Formula & Space group & System & Functional & Remark & Result \\
\hline
HfZrO$_{4}$ & Pc & scandium–tantalum defect pair (Sc$_{Hf}$–Ta$_{Hf}$), alloy with ordered site occupancies, energetically preferred defect structure taken separately for each charge & r2SCAN meta-GGA & the supercell may bias an open shell's anisotropy; not checked against measurements & sensitivity of the defect formation energy to biaxial tensile strain in the (001) plane, charge state +1, electron chemical potential at the VBM 73 meV/%; dE^f/dε under [100] uniaxial tension, charge state +1, E$_{F}$ = E$_{V}$ 25 meV/% \\
monoclinic ZrO2 & P21/c & C on O's site next to Ge on Zr's site, charge +1, spin 1/2, on the O site with 4 Zr at a mean 2.21 Å, about C1 symmetry, nucleus: Zr with 7 O at 2.01 to 2.43 Å, 3.39 Å from the atom with the most spin & PBEsol on HSE06 geometries & this charge is never the stable one & C$_{Q}$(⁹¹Zr) -39.0 MHz; ∫(ρ↑ − ρ↓) dV over the atom's Voronoi cell 0.009 electrons \\
θ-Al2O3 & C2/m & Mg on Al's site next to N on O's site, charge +1, spin 1/2, on the O site with 3 Al at a mean 1.83 Å and the Al site with 6 O at a mean 1.93 Å, about C1 symmetry, nucleus: Al with 5 O at 1.87 to 1.93 Å and 1 N at 2.10 Å, 2.1 Å from the atom with the most spin & r2SCAN on HSE06 geometries & - & ²⁷Al quadrupolar coupling constant 3.27 MHz; ∫(ρ↑ − ρ↓) dV over the atom's Voronoi cell -0.002 electrons \\
hexagonal La$_{2}$O$_{3}$ & P$\bar{3}$m1 & carbon on the oxygen site (C$_{O}$), spin magnetic moments of 1 and 0 μB in charge states -1 and -2, respectively & DD-r2SCAN & the host also self-traps holes; such values missed their lab check & classical (Franck-Condon) emission energy for radiative hole capture at charge -2 3.50 eV; vertical hole photoionization energy of the defect in charge state -1 4.97 eV \\
Si0.5Ge0.5(100)-(2×1), with one H on each dimer atom, then modified (H replaced by F: 1.6 per nm²) & - & recoil ejection of SiF from the surface, kick along the outward normal to the group SiF as a whole, which has 1 Si-Si and 2 Si-Ge bonds to the surface and whose Si lies 1.55 Å below the highest atom, 1.22 nm² cell at 0 K, one trajectory after a recoil of 7.872 eV & r2SCAN molecular dynamics & - & restoring force on the SiF group at t = 10.3 fs 3.61 eV/Å; restoring force on the SiF group at t = 19.3 fs 4.34 eV/Å; restoring force on the SiF group at t = 32.8 fs 2.17 eV/Å; restoring force on the SiF group at t = 47.8 fs 0.95 eV/Å; restoring force on the SiF group at t = 64.3 fs 1.13 eV/Å; restoring force on the SiF group at t = 83.8 fs 1.03 eV/Å \\
CH$_{2}$NC adsorbed on Al/Cu-terminated η2-CuAl(001) (axes b < c < a) & - & - & rev-vdW-DF2 & - & net atoms-in-molecules (AIM) charge of the adsorbate -2.00 e; ΔΦ (after minus before adsorption) at one adsorbate per 1.23 nm² 0.05 eV; largest harmonic frequency of the adsorbed species 3011 cm^-1 \\
interstitial B hopping along the Σ5 (210)[001] symmetric tilt grain boundary in NiAl with the CsCl structure & - & - & r2SCAN meta-GGA & not checked against measurements & segregation energy relative to the same defect in bulk NiAl (negative = favourable) -3.27 eV \\
CoSi$_{2}$ & Fm$\bar{3}$m & interstitial argon (Ar$_{i}$), Ar replaces Co and the displaced Co goes off-lattice (lowest-energy site), 8 Si/1 Co neighbours, vs. Ar gas & RPBE on rescaled r2SCAN geometries & not checked against measurements & solution energy without ZPE correction 7.56 eV; solution energy including r2SCAN zero-point energy 7.60 eV \\
aqueous conversion of [Ti(C4H4O6)(H2O)4]⁺ (octahedral, doublet, ligand bound by 1 alcohol O and 1 carboxyl O, protonated at alcohol O and carboxyl O) to [Ti(C4H4O6)(H2O)5]⁺ (pentagonal bipyramidal, doublet, ligand bound by 1 alcohol O and 1 carboxyl O, protonated at alcohol O and carboxyl O) & - & balanced by liquid water; ligand, in any protonation state: L-tartrate & r2SCAN-D4/SMD//B3LYP-D4 with no outer waters & not checked against measurements & standard-state Gibbs free energy change (25 °C) 21.9 kJ mol⁻¹ \\
wurtzite AlN & - & beryllium–carbon defect pair (Be$_{Al}$–C$_{N}$), charge -1, spin 1/2, about C3v symmetry, nucleus: Al with 3 N at 1.89 to 1.93 Å and 1 C at 1.90 Å, 1.9 Å from the atom with the most spin, mean of 3 alike & r2SCAN on HSE06 geometries & the isotropic part lacks core polarization & a$_{iso}$(²⁷Al) -27.9 MHz; b(²⁷Al) = (A$_{∥}$ − A$_{iso}$)/2 2.13 MHz \\
F-terminated Si(110) (one F per surface Si atom) & - & etch step F2(g) → F (on a further Si) + F (on the site's neighbour Si), with the surface's Si-Si parted (the first reaction of F2 near the Si-Si chain bond of (*Si)(*SiF)2SiF), periodic slab with a lateral area of 1.25 nm² & transition-state theory on RPBE//r2SCAN+rVV10 & r2SCAN+rVV10 missed its lab check on barriers; a lower path may exist; another bond may react more easily & log10(r/s⁻¹) for barrier crossing per vacant site from the gas at 1 Torr and 25 °C -2.0; log10(r/s⁻¹) for barrier crossing per vacant site from the gas at 1 Torr and 250 °C 0.4; log10(r/s⁻¹) for barrier crossing per vacant site from the gas at 1 Torr and 600 °C 1.9 \\
bare NiSi(010), in the setting Pnma, whose b is the shortest axis & - & recoil ejection of Ni from the surface, single MD trajectory, 7.637 eV outward normal recoil of Ni (3 Ni-Ni, 4 Ni-Si surface bonds, depth 0.03 Å below the top atom), cell area 1.13 nm², 0 K & r2SCAN molecular dynamics & - & pull-back force on Ni at 109.9 fs 1.00 eV/Å; pull-back force on Ni at 141.7 fs 0.71 eV/Å; pull-back force on Ni at 185.42 fs 0.52 eV/Å \\
amorphous InGaO_x (In/Ga = 2/1) & - & 17 O atoms (those within 4 Å of the defect) at an O vacancy with one H 2.8 Å away (charge -1; as H on metal; the missing O was bonded to 2 In and 2 Ga; the metals nearest to the vacant site are In at 1.8 Å, Ga at 1.9 Å, In at 2.2 Å, Ga at 2.5 Å and Ga at 3.6 Å) & r2SCAN meta-GGA & not checked against measurements; a learned potential made the glass; metals trap two of the electrons, and in HSE06 such forms are almost never as stable as charge +1; includes a lasting rearrangement of the glass; without the cell's charged background, about 0.2 eV higher per unit of positive charge & average initial-state O 1s core-level binding energy shift relative to the same atoms in the defect-free structure 0.04 eV \\
interstitial oxygen near the interface between amorphous HfO$_{2}$ and the underlying amorphous In$_{2}$O$_{3}$ & - & located 2.9 Å inside the amorphous In$_{2}$O$_{3}$ layer from interface 2, coordinated by 1 Hf + 2 In at charge +1 and by 4 In at charge -2 & TASK & one site in one model; the defect moves or rebonds away from this site; a charge may be bound only by the small cell; its depth differs with its charge; the same calculation in HSE06 missed its lab check & effective correlation energy U for defect charge q = 0 1.54 eV \\
uncovered MgO(100) substrate & - & one impact of a neutral 50 eV Ar atom, incident along the normal, aimed at a point 0.1 Å from the middle of the widest gap between the top atoms, on a line that passes 1.40 Å from O at the top and 1.45 Å from Mg at the top, slab at 0 K, at the moment of the greatest force on the projectile & r2SCAN+rVV10 on r2SCAN geometries & not checked against measurements; one trajectory, not a mean & potential energy change ΔE$_{pot}$ from the resting slab and far-off projectile 18.77 eV \\
rutile SnO$_{2}$ & P4$_{2}$/mnm & sulfur on the oxygen site (S$_{O}$), total spin moment of 0 μB in the +2 charge state and 1 μB in the +1 charge state, with a metastable structure in the +2 charge state & HISS & one charge is never the lowest (negative U); a lower electronic state was found; one vibration describes it poorly; from an extrapolated curve; such barriers missed their lab check, and real ones can be far lower & height of the crossing point above the initial-state minimum in the configuration coordinate diagram, electron capture at q = +2 0.18 eV; Marcus activation energy for electron capture by the defect in charge state +2 0.05 eV; non-radiative hole-capture barrier by Marcus theory, starting from charge state +1 0.13 eV \\
InGaZnO$_{4}$ in the amorphous state & - & reaction Zn-O + NH3 → Zn-NH2 + H-O of one molecule with one Zn-O bond, at one 2.01 Å bond picked as typical, with the attacked Zn bonded to 4 O, and the leaving O to 2 Zn and 2 In at angles of 107°, 118° and 127° to the bond, before the molecule comes & r2SCAN+rVV10 & a learned potential made the glass & atoms-in-molecules (AIM) charge on the Zn undergoing attack 1.27 e; Bader charge on the leaving O atom -1.28 e \\
the aqueous cleavage of the Zr-N bond of ZrF3-NHZr(OH)3 (a cluster model of the oxidised surface of a nitride of Zr) by acid hydrolysis with H3O⁺ & - & 3 further explicit waters, etchant at 1 mol/L, hydrolysis & r2SCAN-D4/SMD//B3LYP-D4 & this method missed its lab check; the metal has fewer neighbors than in many solids, so may react far more easily than its film; the metal may hold too few waters; ωB97M-V's barriers on metals are below measured ones; forms with a further bridge, which can be much lower, were left out & Gibbs free energy barrier at 25 °C (largest rise from the reactants or any preceding minimum) 60.1 kJ mol⁻¹; log10 k (Eyring, per bond, k in s⁻¹, 25 °C, 1 M etchant) 2.3 \\
reaction Pt(CH3)2(CO)2* → Pt(CH3)(CO)2* + CH3* on Si-terminated PtSi(011) (axes b < a < c) precovered with 3.8 N(CH3)2 per nm² & - & simulation cell of 1.58 nm² in the surface plane & harmonic transition-state theory on RPBE//rev-vdW-DF2 & may be too fast, as any rise to the separated fragments isn't counted & log₁₀ of the reaction probability per gas-surface collision at 300 °C, without blocking by the layer -23.9 \\
BN & F$\bar{4}$3m & carbon on the boron site at the undissociated screw dislocation, 1/2⟨110⟩ Burgers vector, ⟨110⟩ line direction, most stable core configuration found, defect spacing 10.2 Å along the line & r2SCAN meta-GGA & this method missed its lab check in Si & E$_{b}$ to the dislocation (E$_{b}$ > 0 attractive), E$_{F}$ − E$_{VBM}$ = 1.66 eV 0.90 eV; E$_{b}$ to the dislocation (E$_{b}$ > 0 attractive), E$_{F}$ − E$_{VBM}$ = 3.68 eV 3.82 eV \\
reaction Ti(cyclo[CCHCHCHCH])(N(CH3)2)3* → Ti(N(CH3)2)3* + cyclo[CCHCHCHCH]* on Si-terminated TiSi(210) (axes b < c < a) & - & - & harmonic transition-state theory on optB88-vdW//rev-vdW-DF2 & the same calculation in rev-vdW-DF2 missed its lab check on barriers; an adsorbate's ring lies on the surface, and has nearly left its metal & log10 of the forward rate constant in s⁻¹ at 200 °C 1.9; log10 of the forward rate constant in s⁻¹ at 300 °C 3.7; log10 of the forward rate constant in s⁻¹ at 400 °C 4.9 \\
amorphous InGaZnO_x (In/Ga/Zn molar ratio 2/1/3) & - & Ga atom (bonded to 5 O; to 4 O without the defect; 3.65 Å from the defect) at interstitial H (charge -1; as H on metal; nearest metals Zn at 1.6 Å, Zn at 1.7 Å, Ga at 2.5 Å, Zn at 2.5 Å and Ga at 3.0 Å) & LAK on r2SCAN geometries & such values missed their lab check; a learned potential made the glass; usually not the lowest form at this charge & ⁷¹Ga C_Q 8.1 MHz \\
amorphous GaZnO_x (Ga/Zn = 1/1) & - & O atom (bonded to 1 Ga and 3 Zn; 3.57 Å from the defect) at an O vacancy holding one H (charge -1; as H on metal; the missing O was bonded to 1 Ga and 3 Zn; nearest metals Zn at 1.7 Å, Zn at 1.9 Å, Ga at 2.2 Å, Zn at 2.6 Å and Ga at 3.2 Å) & r2SCAN meta-GGA & such values missed their lab check; a learned potential made the glass; metals trap two of the electrons & ¹⁷O C_Q 4.25 MHz; EFG asymmetry parameter η 0.47 \\
amorphous In-Ga-Zn oxide (In:Ga:Zn = 3:1:2) & - & O atom (bonded to 2 In, 1 Ga and 1 Zn; 2.75 Å from the defect) at interstitial H (charge -1; as H on metal; nearest metals In at 1.8 Å, Zn at 2.0 Å, Ga at 2.7 Å, In at 2.8 Å and Zn at 2.9 Å) & LAK on r2SCAN geometries & such values missed their lab check; a learned potential made the glass; usually not the lowest form at this charge; includes a lasting rearrangement of the glass; the sign means little, as η is near 1 & ¹⁷O C_Q -2.15 MHz \\
gas-phase ligand exchange AlH(CH3)2 + Si(CH3)3(N(CH3)2) → Al(N(CH3)2)(CH3)2 + SiH(CH3)3 & - & - & ωB97X-D3(BJ) & - & reacting Al-H bond length in reactant 1 1.59 Å; BO_Mayer(Al–H) of the reacting bond in reactant 1 0.94; Al Hirshfeld charge (first reactant) 0.55 e; separation between the Si and N atoms of the second reactant's reacting bond 1.74 Å; Mayer's bond order for the reacting silicon-nitrogen bond in the second-listed reactant 1.07; net atomic charge of Si in the second reactant from Hirshfeld analysis 0.41 e \\
an extra C atom in amorphous TiN & - & mean over cells & r2SCAN on a learned potential's geometries & a learned potential made the glass; too high, as those sites weren't relaxed in DFT & median relative energy of the remaining sites above the ground-state site 3.28 eV \\
substitutional H at a site 1.2 Å below the Cu(110) surface & - & H off-centre in the vacancy, vacancy formation energy included & r2SCAN+rVV10 on rescaled rev-vdW-DF2 geometries & the same calculation in rev-vdW-DF2 missed its lab check on pure metals; metastable, as a structure with a displaced host atom lies lower & E$_{subst}$(H_Cu) relative to ½ H$_{2}$(g) and Cu(s) 0.84 eV; E$_{seg}$ (vs. equivalent site 3.7 Å deep, negative when this site is preferred) -0.50 eV \\
the reaction SiHCl3* → SiCl3* + H* on Si-terminated TaSi2(10-12) precovered with 15.7 F per nm² & - & 1.53 nm² cell & harmonic transition-state theory on r2SCAN+rVV10//rev-vdW-DF2 & the same calculation in rev-vdW-DF2 missed its lab check on clean surfaces' barriers; the surface itself rearranges; the layer rearranges into a lower form than its reference; the layer has a lower arrangement that the search missed; counts from the reactant's rearranged layer; the top may be too high, as its layer is in a higher form than the reactant's; the search may have missed a lower arrangement of the layer; may include a further rebuilding of the surface; may be too fast, as any rise to the separated fragments isn't counted & log10 of the forward rate constant in s⁻¹ at 200 °C -11.2; log10 of the forward rate constant in s⁻¹ at 300 °C -7.1; log10 of the forward rate constant in s⁻¹ at 400 °C -4.2 \\
Si-Ge bond breaking by HF(aq) in SiGe modeled as a Si(OH)$_{3}$-Ge(GeH$_{3}$)$_{3}$ cluster & - & microsolvated by 3 extra waters, 1 mol/L etchant, associative route & ωB97M-V/C-PCM//B3LYP-D4 & this method missed its lab check & ΔG(separated reactants → product complex) at 25 °C -68.8 kJ mol⁻¹ \\
PdSi & Pnma & freestanding (010) thin film (t = 1.38 nm), 8-atomic-layer-thick film & PBEsol + non-self-consistent spin-orbit coupling on rescaled r2SCAN geometries & - & Fermi-level DOS per atom 0.316 states/(eV atom) \\
PtAl$_{2}$ & Fm$\bar{3}$m & scandium on the platinum site (Sc$_{Pt}$) & optB86b-vdW on r2SCAN geometries & not checked against measurements & dissolution energy of Sc with elemental bulk Sc and Pt as reference states 4.00 eV \\
the aqueous cleavage of the Hf-N bond of HfF3-NH2 (a cluster model of the oxidised surface of a nitride of Hf) by F⁻ & - & 3 further explicit waters, etchant at 1 mol/L, a path on which the metal first binds the new group & DLPNO-CCSD(T)/CBS//B3LYP-D4 plus ωB97M-V/SMD solvation & this method missed its lab check; includes the metal's uptake of water; the metal may hold too few waters & G(reactant complex) − G(separated reactants) at 25 °C -147.1 kJ mol⁻¹; first transition-state free energy referenced to the reactants at infinite separation (hafnium–fluorine bond formation, 25 °C) -110.4 kJ mol⁻¹; relative Gibbs energy ΔG of the intermediate (bond uncleaved, incoming non-water group bound to the metal, 25 °C, separated reactants as zero) -189.8 kJ mol⁻¹; ΔG of TS2 vs. separated reactants (Hf–N cleavage, 25 °C) -135.5 kJ mol⁻¹; ΔG(separated reactants → product complex) at 25 °C -178.2 kJ mol⁻¹ \\